Computed values

non-crystalline InGaZnO4, O atom (bonded to 1 In, 1 Ga and 2 Zn; 2.86 Å from the defect) at an O vacancy holding two H (charge 0; as two H on metals; the missing O was bonded to 3 In and 1 Zn; nearest metals In at 2.1 Å, In at 2.3 Å, Zn at 2.3 Å, In at 2.4 Å and Zn at 2.9 Å) by r²SCAN (remark: not checked against measurements; a learned potential made the glass; includes a lasting rearrangement of the glass; with the core hole its sign may differ) -> initial-state O 1s binding-energy shift (relative to its element's mean in the defect-free film) 0.28 eV, initial-state O 1s binding-energy shift (relative to the same atom without the defect) 0.08 eV